- polar orthorhombic (Pca21) Hf0.5Zr0.5O2 with La on 3.12% of the cation sites and H on 1.56% of the anion sites, relaxed lattice parameters and positions (zero stress), one Zr16Hf15LaO63H SQS, no configurational averaging: r2SCAN (remark: not checked against measurements) mean optical permittivity 4.88
- Y/V co-doped tetragonal ZrO2 (P42/nmc) with 6.25% Y and 6.25% V on the cation sites, relaxed lattice parameters and positions (zero stress), one Zr28Y2V2O64 SQS, no configurational averaging: HSE06 (remark: not checked against measurements; the tetragonal cell is distorted, and is tetragonal only on average) mean optical permittivity 4.71